[RPBE-D3//r²SCAN+rVV10] InCl3 adsorbed on α-cristobalite SiO2(101) with 2.4 –OSi(CH3)3 and 2.4 –OH per nm², associative (non-dissociative) adsorption at 0.61 nm⁻² (remark: not checked against measurements; distant slab atoms move, so it may depend on the cell's size; one of several forms of this termination; counts from the monomer, though the vapour can be largely dimers): adsorption energy (negative if bound) = -0.76 eV
[PBE0-D3(BJ)//ωB97X-D3(BJ)] gas-phase electron–ReOCl3 collision process yielding the ReOCl2⁺ fragment ion, a neutral Cl atom and 2 free electrons (remark: not checked against measurements; a ground state's spin is unsure): 0 K thermochemical threshold energy = 12.17 eV
[r²SCAN+rVV10 on rev-vdW-DF2 geometries] lone gallium atom on a free-standing one-layer 1H-TaS2 membrane with one missing S atom in the top face (remark: this method missed its lab check; noisy, as this method makes the sheet falsely magnetic): relative energy of the permeation transition state (reference: isolated atom) = 0.75 eV, energy of the penetration transition state referenced to the adatom on the pristine sheet = 3.81 eV
[HSE06-D3(BJ)//r²SCAN+rVV10] OH-terminated amorphous TiO2 (4.1 OH nm⁻²), reaction O-H* + MoO2Cl2 → O-MoO2Cl* + HCl at a full inhibitor layer of ethanol (bound by EtOH + OH* → C2H5O* + H2O; 4.1 per nm²), less one molecule per cell,, A = 1.46 nm² per cell (remark: not checked against measurements; one patch of a glass that a learned potential made): overall reaction energy, separated reactants to separated products = 0.18 eV
[harmonic transition-state theory on r²SCAN+rVV10//rev-vdW-DF2] RuO(CH2CHCHCH2)* → Ru(CH2CHCHCH2)* + O* on Ru(0001) (remark: the same calculation in rev-vdW-DF2 missed its lab check on barriers): log₁₀ of the forward rate constant k_f (s⁻¹) at 200 °C = 9.9, log₁₀ of the forward rate constant k_f (s⁻¹) at 300 °C = 10.4, log₁₀ of the forward rate constant k_f (s⁻¹) at 400 °C = 10.8, 300 °C reverse rate constant per site at unit coverages, log10(k/s⁻¹) = 7.7
[r²SCAN+rVV10] (110) surface of molybdenum with a 2×1 superstructure of oxygen in threefold hollows at half-monolayer coverage, C atom (bonded to 3 H and Hf, and to 2 Mo of the surface) of intact adsorbed HfCp2Me2, coverage = 0.89/nm2 (remark: at best metastable, as a reacted form is lower): min. C-H bond distance = 1.09 Å, d_max(C–H) = 1.11 Å, C-Hf bond distance = 2.39 Å, min. C-Mo bond length (to surface) = 2.33 Å, length of the longest bond from carbon to surface molybdenum = 2.57 Å, height relative to the topmost heavy atom of the surface before adsorption = 1.0 Å
[r²SCAN ΔSCF on r²SCAN+rVV10 geometries] bare AlN(10-10) surface, surface Al atom (bonded to 3 N, and to O of the adsorbate; level with the adsorbate-free surface's top heavy atom) beside intact adsorbed acetic acid, coverage = 1.08/nm2 (remark: its lab check passed, but had no case like this; its calibration, in a metal, may not carry over; at best metastable, as a reacted form is lower): Al 2p3/2 core ionization energy (relative to the vacuum level of the surface with no adsorbate, calibrated using one experimental peak) = 78.07 eV
[HSE06 on r²SCAN geometries] a-In–Ga–Zn–O with cation ratio In:Ga:Zn = 2:1:1, In atom (bonded to 5 O; 2.66 Å from the defect) at an O vacancy (charge +2; the missing O was bonded to 4 In; nearest metals In at 2.1 Å, In at 2.5 Å, In at 2.6 Å, In at 2.7 Å and Zn at 3.6 Å) (remark: such values missed their lab check, which had only other elements; a learned potential made the glass): ¹¹⁵In nuclear quadrupole coupling constant (C_Q) = 350 MHz
[collision-limit rate theory on PW6B95-D3(BJ)//ωB97X-D3(BJ)] gas-phase ligand-exchange reaction ZrF4 + AlH3 → ZrHF3 + AlH2F (remark: not checked against measurements; no saddle was found, and the real rate may be far lower; the pair may be trapped as a complex): upper bound on log10 k_HPL at 100 °C (k in cm³/molecule/s) = -12.7, upper bound on log10 k_HPL at 200 °C (k in cm³/molecule/s) = -11.7, upper bound on log10 k_HPL at 300 °C (k in cm³/molecule/s) = -11.0, upper bound on log10 k_HPL at 400 °C (k in cm³/molecule/s) = -10.6
[r²SCAN] interstitial H in amorphous In-Ga oxide (In:Ga = 2:1), charge +1, as a hydroxyl whose O is bonded to In at 2.03 Å, In at 2.17 Å, with the next O 2.3 Å from H (remark: a learned potential made the glass; this method's wavenumbers just missed their lab check): harmonic ν(O-H) = 3684 cm⁻¹, interatomic distance of the O–H bond = 0.969 Å, Bader charge of H = 0.58 e
[r²SCAN+rVV10] EtOH adsorbed on Si(111), with one Cl on each top Si atom, associative (non-dissociative) adsorption at 0.87 nm⁻²: adsorbate net charge from Bader analysis = 0.00 e, adsorbate-induced shift of the vacuum level = 0.24 eV
[r²SCAN-D4//ωB97X-D3(BJ)] dissociative electron ionisation of an isolated Ni(CO)3 molecule into Ni(CO)2⁺, neutral CO and 2 outgoing electrons (remark: not checked against measurements; the double hybrid and the other functionals disagree): 0 K thermochemical threshold energy = 10.02 eV